Calculated properties

Ca/Ta co-substituted anatase TiO2 with 1 Ca and 2 Ta on the Ti sublattice per 8 f.u., lowest arrangement found, stress-free, space group P1, the ideal anatase cell's axes a ≤ b / PBEsol on r2SCAN+rVV10 geometries (remark: not checked against measurements) / mean Born effective charge of Ti along a 6.04 e / mean Born effective charge of Ti along b 6.01 e / mean Born effective charge of Ti along c 5.25 e / mean Born effective charge of Ta along a 7.88 e / mean Born effective charge of Ta along b 7.28 e / mean Born effective charge of Ta along c 6.57 e
the aqueous cleavage of the Si-C bond of Si(CH2SiH3)(OH)2-CH2SiH3 (a cluster model of SiC or SiCO) by water, 3 further explicit waters, in pure water, direct path with no adduct / ωB97M-V/C-PCM//B3LYP-D4 (remark: this method missed its lab check; the change with temperature is unreliable) / log10 of the Eyring rate per bond in s⁻¹ (80 °C, in pure water) -17.3 / log10 of the Eyring rate per bond in s⁻¹ (160 °C, in pure water) -13.5
interstitial B at the metastable form of the coincidence interface of Al-terminated θ-CuAl2(001) with Ta-terminated WC-type TaN(0001), one solute atom per 1.08 nm², matched at 3:15 surface cells, rotated by 15°, TaN strained by 0.1% and -3.7% / r2SCAN meta-GGA (remark: not checked against measurements; an idealized interface, with no sites tried inside the TaN; the clean interface may be only metastable) / segregation energy from an interstitial site in bulk CuAl2 (negative if bound) (most stable site) -1.38 eV
gas-phase reaction e + CH3CF3 → CH3CF2 + F⁺ + 2e, parent molecule: 1,1,1-trifluoroethane / CCSD(T)//ωB97X-D3(BJ) / thermochemical threshold energy at 0 K 22.77 eV